First-principles data

* MnBiSbTe<sub>4</sub>, two-dimensional (2D) nanosheet, +2.4% in-plane biaxial strain: PBE hole mass (harmonic mean over directions) 0.309 m_e, largest spin moment on one atom 4.111 μB, energy relative to the unstrained cell 7.137 meV/atom, mean in-plane stress, positive in tension 2.095 N/m
* MoSSe, two-dimensional (2D) nanosheet: vdW-DF-cx (remark: doubtful) hole mass (harmonic mean over directions) 4.342 m_e
* rubidium nickel chloride [P6<sub>3</sub>/mmc], (0001) plane strained biaxially by -1.5%: PBE (remark: doubtful) hole mass (harmonic mean over directions) 1.618 m_e
* Li<sub>6</sub>Hf<sub>2</sub>O<sub>7</sub> [C2/c], -2.4% uniaxial deformation along [100]: PBE hole mass (harmonic mean over directions) 1.311 m_e, energy relative to the unstrained cell 3.954 meV/atom, uniaxial stress, positive in tension -4.804 GPa
* Ga4PAs3 [Pc], +2% biaxial strain in the (010) plane: PBEsol hole mass (harmonic mean over directions) 0.071 m_e, energy relative to the unstrained cell 8.149 meV/atom, mean in-plane stress, positive in tension 3.026 GPa
* 21R-silicon carbide, (0001) plane strained biaxially by -1.6%: GFN1-xTB (tight binding) hole mass (harmonic mean over directions) 1.078 m_e; vs measured: unstrained SiC (4H, P63mc): hole mass 1 m_e (density-of-states)
* InGa2AlSe4 [P3m1], -1% biaxial strain in the (0001) plane: PBE+D4 hole mass (harmonic mean over directions) 0.325 m_e
* LaHfNO2 [Pmma]: MS2 hole mass (harmonic mean over directions) 0.610 m_e
* SnSi7C8 [P3m1], +2.4% biaxial strain in the (0001) plane, other dimensions held: GFN1-xTB (tight binding) hole mass (harmonic mean over directions) 1.723 m_e, energy relative to the unstrained cell 20.46 meV/atom, mean in-plane stress, positive in tension 11.23 GPa
* SnSi<sub>5</sub>C<sub>6</sub> [P3m1], (0001) plane strained biaxially by -1.5%: PBE hole mass (harmonic mean over directions) 0.610 m_e, energy relative to the unstrained cell 8.448 meV/atom, mean in-plane stress, positive in tension -8.022 GPa
* Mo4SSe5Te2 [Pm], -2.25% uniaxial strain along [010], other dimensions held: PBE+D3(BJ) hole mass (harmonic mean over directions) 1.332 m_e, energy relative to the unstrained cell 6.408 meV/atom, uniaxial stress, positive in tension -4.395 GPa
* Cd<sub>3</sub>ZnSe<sub>4</sub> [P2<sub>1</sub>], +1% uniaxial deformation along [001]: r2SCAN hole mass (harmonic mean over directions) 0.280 m_e, energy relative to the unstrained cell 0.350 meV/atom, uniaxial stress, positive in tension 0.485 GPa
* WMoSe<sub>3</sub>Te [P3m1], -2.25% uniaxial deformation along [11-20]: LDA hole mass (harmonic mean over directions) 1.280 m_e
* Ga<sub>5</sub>P<sub>2</sub>As<sub>2</sub>Sb [I-4m2], (001) plane strained biaxially by +1.2%: PBEsol hole mass (harmonic mean over directions) 0.094 m_e, energy relative to the unstrained cell 2.128 meV/atom, mean in-plane stress, positive in tension 1.330 GPa
* HfZr<sub>2</sub>O<sub>6</sub> [Immm], under an applied pressure of 16 GPa: RPBE (remark: doubtful) hole mass (harmonic mean over directions) 0.704 m_e
* CdHgZn<sub>2</sub>S<sub>4</sub> [P3m1], (0001) plane strained biaxially by +3%: PBEsol+D3 hole mass (harmonic mean over directions) 0.335 m_e
* W<sub>3</sub>MoS<sub>8</sub> [Pmm2], (010) plane strained biaxially by -0.8%: PBE+D3(BJ) hole mass (harmonic mean over directions) 0.693 m_e, energy relative to the unstrained cell 2.078 meV/atom, mean in-plane stress, positive in tension -2.434 GPa
* Cd<sub>3</sub>SiGe<sub>2</sub>N<sub>6</sub> [C2/m], using the Zn<sub>3</sub>SiGe<sub>2</sub>N<sub>6</sub> cell parameters: PBEsol (remark: doubtful) hole mass (harmonic mean over directions) 0.573 m_e
* barium calcium tungstate [Fm-3m]: PBEsol (remark: doubtful) hole mass (harmonic mean over directions) 1.675 m_e
* ScInGa2O6 [R3], +0.75% biaxial strain in the (0001) plane: PBE (remark: doubtful) hole mass (harmonic mean over directions) 2.124 m_e
* Sn<sub>3</sub>Ge<sub>5</sub>Se<sub>7</sub>Te [Pm], under +1.8% shear between [100] and [010]: LDA hole mass (harmonic mean over directions) 0.273 m_e, energy relative to the unstrained cell 1.096 meV/atom, shear stress 0.817 GPa
* W<sub>4</sub>Se<sub>5</sub>Te<sub>3</sub> [P3m1], -1.5% axial strain along [1-100] at fixed cross-section: LDA (remark: doubtful) hole mass (harmonic mean over directions) 1.060 m_e
* Na<sub>3</sub>H<sub>6</sub>NbO<sub>7</sub> [R3]: PBE (remark: doubtful) hole mass (harmonic mean over directions) 4.913 m_e
* NaLiB<sub>2</sub>O<sub>4</sub> [I-4], -3.6% axial strain along [110] at fixed cross-section: PBE+D3(BJ) (remark: doubtful: the cell isn't fully relaxed) hole mass (harmonic mean over directions) 3.548 m_e, energy relative to the unstrained cell 8.913 meV/atom, uniaxial stress, positive in tension -9.540 GPa
* sodium antimonate [Cmcm]: vdW-DF2 (remark: doubtful) hole mass (harmonic mean over directions) 1.579 m_e
* indium monosulfide [C2/m]: WC hole mass (harmonic mean over directions) 0.289 m_e
* YInN<sub>2</sub> [P3m1]: LDA (remark: doubtful) hole mass (harmonic mean over directions) 2.296 m_e
* RbScHf2O6 [Amm2]: r2SCAN hole mass (harmonic mean over directions) 1.773 m_e
* HfPtS4 [P2/m], -0.75% biaxial strain in the (100) plane: r2SCAN+D3(BJ) hole mass (harmonic mean over directions) 0.656 m_e, energy relative to the unstrained cell 1.243 meV/atom, mean in-plane stress, positive in tension -1.227 GPa
* Li<sub>3</sub>LaPSb [P3m1]: PBE hole mass (harmonic mean over directions) 0.303 m_e, shear modulus (Hill average) 33.06 GPa, Young's modulus (Hill average) 80.45 GPa, elastic constant C11 100.7 GPa, elastic constant C12 19.22 GPa
* Ga<sub>3</sub>Al<sub>2</sub>N<sub>5</sub> [I-4m2]: LDA hole mass (harmonic mean over directions) 0.503 m_e
* FeTeSe [Pmn21]: rSCAN hole mass (harmonic mean over directions) 0.524 m_e